{"compound": "barium chlorate", "space_group": "No. 43", "method": "r2SCAN", "total magnetic moment per atom [μB per atom]": 0.0}
{"compound": "InNiMgLi", "space_group": "No. 216", "method": "r2SCAN", "total magnetic moment per atom [μB per atom]": 0.0}
{"compound": "hexagonal Laves phase Be₂W", "method": "r2SCAN", "total magnetic moment per atom [μB per atom]": 0.0}
{"compound": "V9O17", "space_group": "P-1", "method": "r2SCAN+U", "remark": "the magnetic order is undecided", "total magnetic moment per atom [μB per atom]": 0.4}
{"compound": "Mg₃Li₂Cl₈", "space_group": "No. 12", "method": "r2SCAN", "total magnetic moment per atom [μB per atom]": 0.0}
{"compound": "olivine-type cadmium orthogermanate", "space_group": "No. 62", "method": "r2SCAN+rVV10", "total magnetic moment per atom [μB per atom]": 0.0}
{"compound": "ScIn3S6", "space_group": "I41/amd", "method": "r2SCAN+rVV10", "total magnetic moment per atom [μB per atom]": 0.0}
{"compound": "BaFeF4", "space_group": "Cmc21", "method": "r2SCAN+U", "total magnetic moment per atom [μB per atom]": 0.0}
{"compound": "gadolinium arsenide", "space_group": "No. 225", "method": "r2SCAN", "remark": "the magnetic order is undecided", "total magnetic moment per atom [μB per atom]": 0.0}
{"compound": "knebelite (FeMnSiO₄)", "method": "r2SCAN+U", "total magnetic moment per atom [μB per atom]": 0.0}
{"compound": "CuScSi", "space_group": "No. 62", "method": "r2SCAN", "total magnetic moment per atom [μB per atom]": 0.0}
{"compound": "SrAu2", "space_group": "Imma", "method": "r2SCAN", "total magnetic moment per atom [μB per atom]": 0.0}
{"compound": "AuCl", "space_group": "I41/amd", "method": "rev-vdW-DF2", "total magnetic moment per atom [μB per atom]": 0.0}
{"compound": "B2 rhodium aluminide", "method": "r2SCAN", "total magnetic moment per atom [μB per atom]": 0.0}
{"compound": "Co₁₇La₂", "space_group": "No. 166", "method": "r2SCAN", "total magnetic moment per atom [μB per atom]": 1.5}
{"compound": "In₂Cu₁₇", "space_group": "No. 166", "method": "r2SCAN", "total magnetic moment per atom [μB per atom]": 0.0}
{"compound": "Na2CdSiO4", "space_group": "I-42m", "method": "r2SCAN", "total magnetic moment per atom [μB per atom]": 0.0}
{"compound": "GaFeBi₂O₆", "space_group": "No. 1", "method": "r2SCAN+U", "total magnetic moment per atom [μB per atom]": 0.0}
{"compound": "HfMoN2", "space_group": "Pnma", "method": "r2SCAN", "total magnetic moment per atom [μB per atom]": 0.0}
{"compound": "Ru₆NiTa₅", "space_group": "No. 71", "method": "r2SCAN", "total magnetic moment per atom [μB per atom]": 0.0}
{"compound": "CaHgSn2As4", "space_group": "I-4", "method": "r2SCAN+rVV10", "total magnetic moment per atom [μB per atom]": 0.0}
{"compound": "alpha-TiY₂O₅", "method": "r2SCAN", "total magnetic moment per atom [μB per atom]": 0.0}
{"compound": "Al₂InSb₃", "space_group": "No. 9", "method": "r2SCAN+rVV10", "total magnetic moment per atom [μB per atom]": 0.0}
{"compound": "AlSiS", "space_group": "No. 166", "method": "r2SCAN+rVV10", "total magnetic moment per atom [μB per atom]": 0.0}